formula	symmetry	theory	remark	result
Na2WO4	Fd-3m	r2SCAN+rVV10, averaged at 300 K	-	average hole effective mass 6.86 m_e
Ga2Sr2O5	Ima2	r2SCAN+rVV10, averaged at 300 K	-	average hole effective mass 1.31 m_e
Al7Cd16Ag8SbS32	I-42m	r2SCAN, without spin-orbit coupling, averaged at 300 K, over all directions	-	average hole effective mass 4.06 m_e
CsHgNO3Cl2	P63/mmc	r2SCAN+rVV10, averaged at 300 K	or more	average hole effective mass 50.00 m_e
CdCu2SiSe2S2	C2	r2SCAN+rVV10, averaged at 300 K	-	average hole effective mass 0.94 m_e
spinel Ga2ZnO4	-	r2SCAN+rVV10, averaged at 300 K	-	average hole effective mass 2.05 m_e
HfSe2	P-3m1	a calculation of effective masses (r2SCAN on HSE06+D3's structure, without spin-orbit coupling)	-	average hole effective mass 0.41 m_e; minimum eigenvalue of the hole effective-mass tensor 0.17 m_e; hole effective mass in the heaviest direction 1.55 m_e; m*_DOS,h 0.85 m_e; VB1–VB2 splitting at the VBM 0.15 eV; smallest energy separation to the next band among states near the valence band maximum 0.06 eV
Bi3W2SbO12	P1	r2SCAN+rVV10, without spin-orbit coupling, averaged at 300 K, over all directions	-	average hole effective mass 2.93 m_e